We ran MACE-MPA-0 (machine-learned potential) on Ti6FeCo (space group C2/m, #12) and found that its volume per atom is 14.8 Å^3/atom.

We ran MACE-MPA-0 (machine-learned potential) on Ti3CuAl2 (space group P2/m, #10) and found that its volume per atom is 15.6 Å^3/atom.